{"compound": "BaSrMg12Zn8", "space_group": "P-6m2", "method": "BEEF-vdW", "theoretical energy gap [eV]": 0.0}
{"compound": "InNiGe", "space_group": "F-43m", "system": "neutral Ge-on-In antisite, 24-atom cell, from the pure elements", "method": "GGA-PBEsol", "formation energy [eV]": -0.2}
{"compound": "CeO", "space_group": "Fm-3m", "system": "(001) surface, 9.8 Å film", "method": "HSE06 hybrid DFT", "remark": "doubtful: it includes the strain energy of another functional's geometry", "surface energy per unit area [J m⁻²]": 1.1}
{"compound": "LaRuNAs (100) surface", "space_group": "P4/nmm", "system": "6.1 Å film", "method": "HSE06 hybrid DFT", "remark": "doubtful: it includes the strain energy of another functional's geometry", "surface energy per unit area [J m⁻²]": 1.5}
{"compound": "MgMnIn4S8", "space_group": "R3m", "system": "P substituting for S (next to 3 In and 1 Mg), 1 in 16", "method": "SCAN+rVV10", "remark": "not the ground state; doubtful: it includes the strain energy of another functional's geometry", "ΔE_sub [eV]": 2.4}
{"compound": "AlNbO4 (110) surface", "space_group": "C2/c", "system": "8.6 Å film", "method": "WC", "remark": "doubtful: it includes the strain energy of another functional's geometry", "surface energy per unit area [J m⁻²]": 1.8}
{"compound": "LiEuPSe4", "space_group": "Ama2", "system": "neutral Li-on-P antisite, 28-atom cell", "method": "HSE06 hybrid DFT", "electronic DOS in a window of about ±0.4 eV centered on the Fermi energy [states/eV per atom]": 0.207, "spin polarization near the Fermi level [%]": 82.70, "net magnetic moment of the simulation cell (spin only) [Bohr magnetons]": 26, "largest single-site spin moment (m_max) [Bohr magnetons]": 6.736}
{"compound": "CaSn2Bi2 (0001) surface", "space_group": "R-3m", "system": "8.9 Å film", "method": "HSE06 hybrid DFT", "theoretical energy gap [eV]": 0.5}
{"compound": "TaWS4", "space_group": "Pmmn", "system": "freestanding sheet, 2 layers", "method": "rev-vdW-DF2", "electronic DOS in a window of about ±0.2 eV centered on the Fermi energy [states/eV per atom]": 0.402}
{"compound": "Ba3Nb2CrO9", "space_group": "P-3m1", "method": "HSE06 hybrid DFT", "electronic DOS in a window of about ±0.4 eV centered on the Fermi energy [states/eV per atom]": 0.114, "spin polarization near the Fermi level [%]": -94.23, "largest single-site spin moment (m_max) [Bohr magnetons]": 2.508}
{"compound": "HgZn4S5", "space_group": "I-4", "method": "r2SCAN meta-GGA", "cell parameter a [Å]": 8.669, "c lattice constant [Å]": 5.502}
{"compound": "NaAl2TaO6", "space_group": "R-3", "method": "WC", "remark": "doubtful: it includes the strain energy of another functional's geometry", "formation energy [eV atom⁻¹]": -2.7}
{"compound": "Sr2ScO3F", "space_group": "P4/nmm", "system": "neutral F vacancy, 28-atom cell, from the pure elements", "method": "GGA-PBEsol", "formation energy [eV]": 6.2}
{"compound": "ScInAlN3", "space_group": "C2/c", "method": "HSE06 hybrid DFT", "remark": "doubtful", "average electron effective mass [m₀]": 0.61}
{"compound": "ZrTiTe3 (010) surface", "space_group": "P21/m", "system": "9.5 Å film", "method": "DFT-LDA", "remark": "doubtful: it includes the strain energy of another functional's geometry", "surface energy per unit area [J m⁻²]": 0.8}
{"compound": "RuIrO4 (010) surface", "space_group": "Cmmm", "system": "9.5 Å film", "method": "LDA (VWN)", "remark": "doubtful: it includes the strain energy of another functional's geometry", "surface energy per unit area [J m⁻²]": 1.8}
{"compound": "MgPd14In", "space_group": "P4/mmm", "method": "DFT-LDA", "electronic DOS in a window of about ±0.4 eV centered on the Fermi energy [states/eV per atom]": 1.225}
{"compound": "ZnAs2F12", "space_group": "P-1", "system": "sheet, 1 layer", "method": "DFT-LDA", "EA [eV]": 6.4}
{"compound": "ZrOsAs", "space_group": "P31m", "method": "r2SCAN meta-GGA", "cell parameter a [Å]": 6.574, "c lattice constant [Å]": 3.977}
{"compound": "ZrFeSb", "space_group": "P63mc", "method": "GGA-PBEsol", "electronic DOS in a window of about ±0.2 eV centered on the Fermi energy [states/eV per atom]": 0.718, "spin polarization near the Fermi level [%]": -84.62, "largest single-site spin moment (m_max) [Bohr magnetons]": 1.039}
{"compound": "Sc3IrGa5", "space_group": "P-62m", "method": "PET-MAD-S 1.6 (machine-learned potential)", "formation energy [eV atom⁻¹]": -0.8}
{"compound": "SrMgGa4", "space_group": "P-6m2", "method": "HSE06 hybrid DFT", "theoretical energy gap [eV]": 0.0}
{"compound": "Rb2NaIrBr6 (10-10) surface", "space_group": "P-3m1", "system": "12.7 Å film", "method": "PET-OMAD-S (machine-learned potential)", "surface energy per unit area [J m⁻²]": 0.1}
{"compound": "CoNiAs (110) surface", "space_group": "F-43m", "system": "7.6 Å film", "method": "WC", "work function [eV]": 4.6}